Simulation summary

When electrons in Ag2SeO3 [P21/c] is calculated with HSE06 with spin–orbit coupling, the maximum PF/τ at 300 K is 4.0 ×10¹⁰ W/(m K² s), the maximum PF/τ at 600 K is 11 ×10¹⁰ W/(m K² s) and the maximum PF/τ at 900 K is 19 ×10¹⁰ W/(m K² s). When hole-type charge carriers in NbRhGe [Pnma] is calculated with r2SCAN with spin–orbit coupling (remark: The undoped crystal's own electrons and holes change the coefficient by 10 μV/K or more up to 10²¹ per cm³ at 300 K, up to 10²¹ at 600 K and up to 10²¹ at 900 K, and the second set's often at heavier doping and lower temperature too. Those values hang on the overlap, and on giving electrons and holes the same relaxation time. HSE06 gives these bands no gap), the maximum PF/τ at 300 K is 2.0 ×10¹⁰ W/(m K² s), the maximum PF/τ at 600 K is 4.9 ×10¹⁰ W/(m K² s) and the maximum PF/τ at 900 K is 5.7 ×10¹⁰ W/(m K² s). When electrons in the conduction band of Ga2TeS2 [I41md] is calculated with r2SCAN with spin–orbit coupling, the maximum PF/τ at 300 K is 15 ×10¹⁰ W/(m K² s), the maximum PF/τ at 600 K is 38 ×10¹⁰ W/(m K² s) and the maximum PF/τ at 900 K is 53 ×10¹⁰ W/(m K² s). We ran r2SCAN with spin–orbit coupling on electrons in the conduction band of Sb2S3 [P-1] and found that its maximum PF/τ at 300 K is 5.3 ×10¹⁰ W/(m K² s), its maximum PF/τ at 600 K is 13 ×10¹⁰ W/(m K² s) and its maximum PF/τ at 900 K is 18 ×10¹⁰ W/(m K² s). We ran r2SCAN with spin–orbit coupling on electrons in the conduction band of ordered Hg0.5Zn0.5Te [Pmn21] (remark: The undoped crystal's own electrons and holes change the coefficient by 10 μV/K or more up to 10¹⁸ per cm³ at 900 K, and the second set's often at heavier doping and lower temperature too. Those values hang on the gap, and on giving electrons and holes the same relaxation time. r2SCAN usually makes a gap too narrow. HSE06 gives these bands a gap of 0.72 eV) and found that its (S²σ/τ)_max at T = 600 K subject to abs(S) ≥ 100 μV/K is 2.2 ×10¹⁰ W/(m K² s) and its (S²σ/τ)_max at T = 900 K subject to abs(S) ≥ 100 μV/K is 4.6 ×10¹⁰ W/(m K² s). We ran HSE06 with spin–orbit coupling on hole-type charge carriers in epsilon-GaSe and found that its maximum PF/τ at 300 K is 5.2 ×10¹⁰ W/(m K² s), its maximum PF/τ at 600 K is 13 ×10¹⁰ W/(m K² s) and its maximum PF/τ at 900 K is 21 ×10¹⁰ W/(m K² s). When hole-type charge carriers in Ca3Mg2Cu2As4 [P-3m1] is calculated with HSE06 with spin–orbit coupling, the maximum PF/τ at 300 K is 4.5 ×10¹⁰ W/(m K² s), the maximum PF/τ at 600 K is 12 ×10¹⁰ W/(m K² s) and the maximum PF/τ at 900 K is 20 ×10¹⁰ W/(m K² s). We ran HSE06 with spin–orbit coupling on holes in fergusonite YNbO4 [C2/c] and found that its (S²σ/τ)_max at T = 300 K subject to abs(S) ≥ 100 μV/K is 9.3 ×10¹⁰ W/(m K² s).